Calculated properties

Crystal	Symmetry	Case	Theory	Result
In3Al2GaP6	C2/m	-	PBEsol	density of electronic states g(E) within roughly 0.4 eV on either side of the Fermi level 0.456 states/eV per atom; highest zone-center phonon frequency of the computed cell 295.7 1/cm; energy of mixing ΔE_mix (reference states: InAlP₂ and InGaP₂, both in space group R3̄m) 1.065 meV atom⁻¹
Cr5NiPt2N2	I4/mmm	-	r2SCAN+rVV10	density of electronic states g(E) within roughly 0.4 eV on either side of the Fermi level 0.932 states/eV per atom; spin polarisation in the vicinity of the Fermi level 27.11 %; largest on-site spin moment 2.587 μB
monoclinic In₂PSb	C2/m	-	HISS	density of electronic states g(E) within roughly 0.4 eV on either side of the Fermi level 0.351 states/eV per atom
Ba3La3AlGa2Si3	C2	-	mBEEF	density of electronic states g(E) within roughly 0.4 eV on either side of the Fermi level 0.554 states/eV per atom
hexagonal vanadium digermanide	P6₂22	-	HSE06	density of electronic states g(E) within roughly 0.4 eV on either side of the Fermi level 0.365 states/eV per atom
tetragonal V₂NbRu	P4/mmm	-	optPBE-vdW	density of electronic states g(E) within roughly 0.4 eV on either side of the Fermi level 0.735 states/eV per atom
tetragonal Zr₄Se₃S	I4mm	-	PBEsol	density of electronic states g(E) within roughly 0.4 eV on either side of the Fermi level 0.603 states/eV per atom; highest zone-center phonon frequency of the computed cell 286.1 1/cm; energy of mixing ΔE_mix (reference states: ZrS and ZrSe, both in space group P4/nmm) 16.30 meV atom⁻¹
HfTi4S4Se6	P3m1	-3.6% uniaxial strain along [1-100]	HISS+SOC	density of electronic states g(E) within roughly 0.4 eV on either side of the Fermi level 0.134 states/eV per atom
SrAgI3Br3	P1	-	SOGGA	density of electronic states g(E) within roughly 0.4 eV on either side of the Fermi level 0.337 states/eV per atom
trigonal ZrTa₂Rh₉	P3̄m1	-1% axial strain in the [112̄0] direction	HSE06	density of electronic states g(E) within roughly 0.4 eV on either side of the Fermi level 0.406 states/eV per atom; energy relative to the unstrained structure 1.985 meV atom⁻¹; σ_uniaxial (tensile > 0) -4.453 GPa
Ti2CrN	P-3m1	on the lattice of Hf2CrN	AM05	density of electronic states g(E) within roughly 0.4 eV on either side of the Fermi level 0.969 states/eV per atom; largest on-site spin moment 2.850 μB
cubic SnP₂	Pa3̄	-	r2SCAN	density of electronic states g(E) within roughly 0.4 eV on either side of the Fermi level 0.192 states/eV per atom